DFT results

PBEsol run on orthorhombic TaCoCu [Imma, no. 74] finished: D(E) averaged from about 0.2 eV below to about 0.2 eV above E_F = 1.202 states/eV per atom
PBEsol run on Ta3Nb5 [Pmmm], on the lattice of Ta3Mo5 finished: D(E) averaged from about 0.2 eV below to about 0.2 eV above E_F = 1.282 states/eV per atom
PBE run on SrCa6Ge [P4/mmm], on the lattice of SrCa6Pb (remark: doubtful: the k-mesh, or the interpolation on it, may be too coarse) finished: D(E) averaged from about 0.2 eV below to about 0.2 eV above E_F = 0.848 states/eV per atom
rev-vdW-DF2 run on SnPt2Se6 [P-3m1], +2% biaxial strain in the (0001) plane finished: D(E) averaged from about 0.2 eV below to about 0.2 eV above E_F = 0.204 states/eV per atom, energy relative to the unstrained structure = 7.674 meV per atom, mean in-plane normal stress in the tension-positive convention = 2.700 GPa
PW91 run on orthorhombic CrNbO₄ [Cmmm, no. 65] finished: D(E) averaged from about 0.2 eV below to about 0.2 eV above E_F = 0.175 states/eV per atom, spin polarisation near the Fermi level = 85.26 %, maximum spin magnetic moment on a single atom = 2.576 Bohr magnetons
GFN1-xTB (tight binding) run on ZrWSe4 [P2/m] (remark: doubtful: it relaxed to a cell whose proportions differ from the given one's by over 8%) finished: D(E) averaged from about 0.2 eV below to about 0.2 eV above E_F = 0.839 states/eV per atom, VRH shear modulus G = 19.13 GPa, Young's modulus (Voigt–Reuss–Hill average) = 49.41 GPa
r²SCAN run on hexagonal HfTa₂NbN₄ [P6̄m2, no. 187] finished: D(E) averaged from about 0.2 eV below to about 0.2 eV above E_F = 0.197 states/eV per atom
r²SCAN run on B2 ZrPd [Pm-3m] finished: D(E) averaged from about 0.2 eV below to about 0.2 eV above E_F = 1.119 states/eV per atom, Fermi-surface average of v_F = 4.964 10⁵ m/s
RPBE run on TiSSe, sheet finished: D(E) averaged from about 0.2 eV below to about 0.2 eV above E_F = 0.191 states/eV per atom
AM05 run on hexagonal SrPbP [P6̄m2, no. 187] finished: D(E) averaged from about 0.2 eV below to about 0.2 eV above E_F = 0.350 states/eV per atom, Fermi-surface average of v_F = 6.440 10⁵ m/s
AM05 run on monoclinic Pt₃PdGe₄ [Pm, no. 6], +2% [010] uniaxial strain finished: D(E) averaged from about 0.2 eV below to about 0.2 eV above E_F = 0.271 states/eV per atom
PBE run on Cd2SSe [R-3m] (remark: doubtful) finished: D(E) averaged from about 0.2 eV below to about 0.2 eV above E_F = 0.104 states/eV per atom